crystal, system, functional, remark, "energy relative to the bulk cubic (fluorite, Fm-3m) phase and free H2O at 0 K [meV per cation]"
free-standing fluorite (Fm-3m) CeO2(100) slab with 6 cation layers, H2O coverage of 4 per 29 Å² on each side, r2SCAN+rVV10, not checked against measurements, -249.3